Computed values

transition-state theory on optB88-vdW//r2SCAN+rVV10 run on amorphous Si3N4 with 4.3×10¹⁴ cm⁻² NH2 and 4.3×10¹⁴ cm⁻² NH, bis(ethylcyclopentadienyl)ruthenium adsorbed, 1.16 nm² supercell (remark: not checked against measurements; crowded by its periodic images; one patch of a glass that a learned potential made; the slab has a lower form) finished: molecular desorption activation energy from the local Arrhenius slope at 250 °C = 0.97 eV, log10(k_des/s⁻¹) for molecular desorption at 150 °C = 6.0, log10(k_des/s⁻¹) for molecular desorption at 250 °C = 8.2, log10(k_des/s⁻¹) for molecular desorption at 350 °C = 9.7, log10(k_des/s⁻¹) for molecular desorption at 450 °C = 10.8
transition-state theory on rev-vdW-DF2//r2SCAN+rVV10 run on Ru (0001), bare, H2O adsorbed on a full inhibitor layer of aniline (bound by aniline → C6H6N* + ½ H2; 1.9 per nm²), 1.57 nm² supercell (remark: r2SCAN+rVV10 missed its lab check on layers' densities and losses) finished: molecular desorption activation energy from the local Arrhenius slope at 250 °C = 0.75 eV, log10(k_des/s⁻¹) for molecular desorption at 150 °C = 7.9, log10(k_des/s⁻¹) for molecular desorption at 250 °C = 9.6, log10(k_des/s⁻¹) for molecular desorption at 350 °C = 10.8, log10(k_des/s⁻¹) for molecular desorption at 450 °C = 11.6